Computed values

Compound; Symmetry; Theory; High-frequency dielectric constant calculated with r2SCAN
potassium hexafluoroarsenate(V); #2; r2SCAN, on the structure from r2SCAN+rVV10; 1.79
Li2TiO3; C2/m; r2SCAN, on the structure from HSE06; 4.33
stibioclaudetite (SbAsO₃); #14; r2SCAN, on the structure from r2SCAN+rVV10; 4.28
perite (PbBiO₂Cl); -; r2SCAN, on the structure from HSE06; 5.12
cubic lithium zinc antimonide; -; r2SCAN, on the structure from HSE06; 14.95
O4 Rb3 Ta1; #36; r2SCAN, on the structure from r2SCAN+rVV10; 2.58
lead(II) carbonate; #167; r2SCAN, on the structure from HSE06; 3.64